DFT results

Crystal & Symmetry & Method & Result \\
\hline
SrFe2As2 (Sr-122) & I4/mmm, #139 & r2SCAN & PDOS(EF) of strontium 4d orbitals per eV per atom of Sr 0.054; PDOS(EF) of iron 3d orbitals per eV per atom of Fe 0.11; PDOS(EF) of arsenic 4s orbitals per eV per atom of As 0.005; PDOS(EF) of arsenic 4p orbitals per eV per atom of As 0.042 \\
ScNi4Zn8 & I4/mmm, #139 & r2SCAN & PDOS(EF) of scandium 3d orbitals per eV per atom of Sc 1.40; PDOS(EF) of nickel 3d orbitals per eV per atom of Ni 0.55; PDOS(EF) of zinc 3d orbitals per eV per atom of Zn 0.013 \\
La3NiGa10 & Pmmm & r2SCAN & PDOS(EF) of lanthanum 5d orbitals per eV per atom of La 0.53; PDOS(EF) of lanthanum 4f orbitals per eV per atom of La 0.075; PDOS(EF) of nickel 3d orbitals per eV per atom of Ni 0.28; PDOS(EF) of gallium 4s orbitals per eV per atom of Ga 0.030; PDOS(EF) of gallium 4p orbitals per eV per atom of Ga 0.17 \\
Ca3Au4 & R-3, #148 & r2SCAN & PDOS(EF) of calcium 3d orbitals per eV per atom of Ca 0.33; PDOS(EF) of gold 5d orbitals per eV per atom of Au 0.043 \\
Ta2NbAl2 & P4/mbm & r2SCAN & PDOS(EF) of tantalum 5d orbitals per eV per atom of Ta 0.43; PDOS(EF) of niobium 4d orbitals per eV per atom of Nb 0.48; PDOS(EF) of aluminum 3p orbitals per eV per atom of Al 0.062 \\
Sm3GaC & Pm-3m, #221 & r2SCAN & PDOS(EF) of samarium 5d orbitals per eV per atom of Sm 0.21; PDOS(EF) of gallium 4s orbitals per eV per atom of Ga 0.003; PDOS(EF) of gallium 4p orbitals per eV per atom of Ga 0.25; PDOS(EF) of carbon 2p orbitals per eV per atom of C 0.33 \\
V8Ge2C3N3 & P-3m1, #164 & r2SCAN & PDOS(EF) of vanadium 3d orbitals per eV per atom of V 0.86; PDOS(EF) of germanium 4s orbitals per eV per atom of Ge 0.046; PDOS(EF) of germanium 4p orbitals per eV per atom of Ge 0.19; PDOS(EF) of carbon 2p orbitals per eV per atom of C 0.074; PDOS(EF) of nitrogen 2p orbitals per eV per atom of N 0.14 \\
La4Pt2Cu5 & P2/m, #10 & r2SCAN & PDOS(EF) of lanthanum 5d orbitals per eV per atom of La 0.95; PDOS(EF) of lanthanum 4f orbitals per eV per atom of La 0.091; PDOS(EF) of platinum 5d orbitals per eV per atom of Pt 0.15; PDOS(EF) of copper 3d orbitals per eV per atom of Cu 0.070 \\
Ag3In5 & P63/mcm, #193 & r2SCAN & PDOS(EF) of silver 4d orbitals per eV per atom of Ag 0.042; PDOS(EF) of indium 5s orbitals per eV per atom of In 0.12; PDOS(EF) of indium 5p orbitals per eV per atom of In 0.28 \\
NdCuIn & P-62m, #189 & r2SCAN & PDOS(EF) of neodymium 5d orbitals per eV per atom of Nd 0.90; PDOS(EF) of copper 3d orbitals per eV per atom of Cu 0.086; PDOS(EF) of indium 5s orbitals per eV per atom of In 0.023; PDOS(EF) of indium 5p orbitals per eV per atom of In 0.51 \\
Co2Ni5Cu2 & C2/m, #12 & r2SCAN & PDOS(EF) of cobalt 3d orbitals per eV per atom of Co 0.93; PDOS(EF) of nickel 3d orbitals per eV per atom of Ni 0.77; PDOS(EF) of copper 3d orbitals per eV per atom of Cu 0.21 \\
Y2RhPt9 & P4/mmm, #123 & r2SCAN & PDOS(EF) of yttrium 4d orbitals per eV per atom of Y 0.21; PDOS(EF) of rhodium 4d orbitals per eV per atom of Rh 1.52; PDOS(EF) of platinum 5d orbitals per eV per atom of Pt 0.80 \\